With DFT-PBEsol, we obtain for tetragonal ordered Al₀.₂Sc₀.₈N (I4/m) (+1.5% uniaxial strain parallel to [001]) a mean strain normal to the load axis of -0.312 %.